First-principles data

r2SCAN+rVV10 run on Er1 Ho1 Os4 (P63mc), (10-11)-oriented surface finished: surface formation energy = 2.7 J/m²
r2SCAN run on Nb2 O6 Ta1 (P21/c), (0 0 1)-oriented surface (remark: perhaps lowered by a distortion) finished: surface formation energy = 1.2 J/m²
r2SCAN+rVV10 run on As4 Ga5 Sb1 (I-4), (1 2 0)-oriented surface finished: surface formation energy = 0.8 J/m²
r2SCAN run on D0a MoNi3, (1 0 0)-oriented surface, NM calculation finished: surface formation energy = 2.5 J/m²
r2SCAN+rVV10 run on Ga4 S1 Se3 (P63mc), (0001)-oriented surface, different surface termination finished: surface formation energy = 0.1 J/m²
r2SCAN run on Mg2 S3 Zn1 (Cmc21), (1 1 0)-oriented surface finished: surface formation energy = 0.6 J/m²
r2SCAN run on Hf4 Mg1 N5 (I4/m), (0 0 1)-oriented surface finished: surface formation energy = 1.7 J/m²
r2SCAN run on In5 N4 Ni13 Pd4 Zn2 (P4/mmm), (1 0 0)-oriented surface, NM calculation finished: surface formation energy = 1.3 J/m²